Computed values

## FeCo4Pt in F-43m
MACE-MPA-0 (machine-learned potential) results
speed of sound (longitudinal, polycrystalline): 5.701 km s⁻¹
aggregate shear-wave velocity V_S: 3.000 km s⁻¹
Debye temperature Θ_D from the average sound velocity: 433.9 K

## CsHgCl3 in Pm-3m, on the lattice of CsPbCl3
DFT (r2SCAN) results
speed of sound (longitudinal, polycrystalline): 2.197 km s⁻¹
aggregate shear-wave velocity V_S: 1.264 km s⁻¹
Debye temperature Θ_D from the average sound velocity: 126.0 K

## Mn2NiSn3 in No. 65
DFT (r2SCAN) results
speed of sound (longitudinal, polycrystalline): 3.781 km s⁻¹
aggregate shear-wave velocity V_S: 2.146 km s⁻¹
Debye temperature Θ_D from the average sound velocity: 264.0 K

## Fe7Ni in No. 47
DFT-PBEsol results
speed of sound (longitudinal, polycrystalline): 5.897 km s⁻¹
aggregate shear-wave velocity V_S: 3.130 km s⁻¹
Debye temperature Θ_D from the average sound velocity: 468.5 K